{"compound": "InTiSc₂N", "space_group": "P4/mmm, tetragonal", "method": "PET-OMat-S (machine-learned potential)", "remark": "doubtful: the cell and its end members may not have kept one structure", "alloy formation enthalpy from the Pm3̄m parent compounds Ti₃InN and Sc₃InN [meV/atom]": 23.13}